First-principles data

Q: What does AM05 give for BaSrHgGe in P-43m, #215?
A: The calculated band-gap energy is 0.00 eV.